Simulation summary

[r2SCAN+rVV10] La4Ir2Br (R-3m): Vzz at the Br nucleus = 1.17 ×10²¹ V/m², Br-site field-gradient asymmetry parameter = 0.00, magnitude of the Br quadrupole coupling constant = 8.72 MHz, highest pure quadrupole resonance frequency of bromine = 4.36 MHz